Calculated properties

Task: estimate the r2SCAN meta-GGA result for monoclinic La2ScRhO6 (P21/c, No. 14).
Answer: La 5d electron count per atom (filled states) 1.1, barycentre of the filled part of the La 5d band referenced to the valence band edge E_v -3.87 eV, La 4f electron count per atom (filled states) 0.2, barycentre of the filled part of the La 4f band referenced to the valence band edge E_v -2.81 eV, Sc 3d electron count per atom (filled states) 1.2 and barycentre of the filled part of the Sc 3d band referenced to the valence band edge E_v -3.90 eV

Q: What does r2SCAN shifted to the HSE06 gap give for triclinic AuTc(PO4)2 (P-1, No. 2)?
A: The RI at 589 nm (vibration direction 48° from b) is 2.07, the refractive index at 589 nm in a direction 39° from the a axis is 2.42 and the refractive index at 589 nm at 30° to the c axis is 3.58.